Sc2TiN3 (No. 71), using the Sc2ZrN3 cell parameters | PBEsol | electron-phonon coupling strength λ: 0.529 | electron mean free path (EMFP) at 300 K: 4.986 nm
Zr2MoS6 (C2/m) | optB88-vdW | average DOS within approximately ±0.2 eV of the Fermi level: 0.549 states/eV per atom | spin polarization around the Fermi energy: 57.55 % | highest spin moment of any atom: 1.284 μB